DFT results

TiSi2N4 (space group Cc, monoclinic) / DFT (PBEsol) (remark: doubtful: it includes the strain energy of another functional's geometry) / formation energy from the elements -1.15 eV atom⁻¹
manganese iron antimonide (MnFeSb) (space group P-62m, hexagonal) / AM05 (remark: doubtful: it includes the strain energy of another functional's geometry) / formation energy from the elements 0.26 eV atom⁻¹
intermetallic Au2PdIn3Sn6 (space group Cm, monoclinic) / r2SCAN meta-GGA (remark: doubtful: it includes the strain energy of another functional's geometry) / formation energy from the elements -0.06 eV atom⁻¹
PbSiGe2 (space group R3m) / DFT (PBE) / formation energy from the elements 0.24 eV atom⁻¹
cobalt platinum germanide (Co4PtGe) (space group P-6m2, hexagonal) / DFT-LDA (remark: doubtful: it includes the strain energy of another functional's geometry) / formation energy from the elements 0.05 eV atom⁻¹
intermetallic Ba3Sn2 (space group P43212, tetragonal) / r2SCAN meta-GGA (remark: doubtful: it includes the strain energy of another functional's geometry) / formation energy from the elements -0.76 eV atom⁻¹
CdHgSSe (space group P3m1, trigonal) / DFT (PBE) / formation energy from the elements -0.38 eV atom⁻¹
ScSb2CoO6 (space group C2/c) / PBE+U / formation energy from the elements -2.09 eV atom⁻¹
molybdenum rhenium sulfide (MoReS4), sheet / DFT (PBE) / formation energy from the elements -0.59 eV atom⁻¹
calcium lanthanum gold silicide (CaLaAuSi3) (space group Amm2, orthorhombic) / DFT (PBE) (remark: doubtful: it includes the strain energy of another functional's geometry) / formation energy from the elements -0.66 eV atom⁻¹
iron indium titanium oxide (FeIn2TiO6) (space group P-6m2, hexagonal) / DFT-LDA / formation energy from the elements -2.16 eV atom⁻¹
Cd3HgSTe3 (space group Pm, monoclinic) / r2SCAN meta-GGA / formation energy from the elements -0.47 eV atom⁻¹